monoclinic HfSiO4 (hafnium(IV) silicate) (P2_1)
functional: r2SCAN
remark: doubtful
hole mass (harmonic mean over directions): 3.356 m_e

Föppl-structure dilithium peroxide, +0.5% uniaxial strain along [11-20]
functional: PBEsol
remark: doubtful
hole mass (harmonic mean over directions): 2.680 m_e

tetragonal Na2Zn2CSe (P4mm)
functional: r2SCAN
hole mass (harmonic mean over directions): 0.801 m_e

orthorhombic SnSi2O6 (C222)
functional: PBE
remark: doubtful
hole mass (harmonic mean over directions): 1.990 m_e

cubic Cd4Te3Se (P-43m), on the lattice of Hg4Te3Se
functional: PBEsol
hole mass (harmonic mean over directions): 0.119 m_e

In4Se3S (P3m1)
functional: PBE+D3
hole mass (harmonic mean over directions): 0.141 m_e

ScInSi2O7 (C2), +2% biaxial strain in the (010) plane
functional: PBEsol
remark: doubtful
hole mass (harmonic mean over directions): 2.279 m_e

orthorhombic SnSiO4 (Pmn2_1), +0.5% biaxial strain in the (001) plane
functional: vdW-DF-C09
hole mass (harmonic mean over directions): 2.009 m_e
energy relative to the unstrained cell: 0.568 meV/atom
mean in-plane stress, positive in tension: 1.766 GPa

monoclinic Sn2Pb2SeTe3 (Pm)
functional: r2SCAN
hole mass (harmonic mean over directions): 0.223 m_e

trigonal Ba2SrHf3O9 (P-3m1)
functional: PBEsol
remark: doubtful
hole mass (harmonic mean over directions): 1.185 m_e

tetragonal PbCdO2 (P4mm)
functional: LDA
remark: doubtful
hole mass (harmonic mean over directions): 0.666 m_e

monoclinic Zn2SnGeN4 (Pc)
functional: PBEsol
hole mass (harmonic mean over directions): 0.273 m_e

tetragonal Rb2MgZnF6 (P4/mmm), +1.5% biaxial strain in the (001) plane
functional: PBEsol
remark: doubtful
hole mass (harmonic mean over directions): 1.209 m_e

SnCaHf2O6 (Amm2)
functional: vdW-DF
remark: doubtful
hole mass (harmonic mean over directions): 1.727 m_e

rhombohedral GaAlO3 (R-3), at 4.5 GPa
functional: PBEsol
hole mass (harmonic mean over directions): 1.579 m_e

trigonal Nb2SnO6 (P-3m1), at 4 GPa
functional: r2SCAN
hole mass (harmonic mean over directions): 1.461 m_e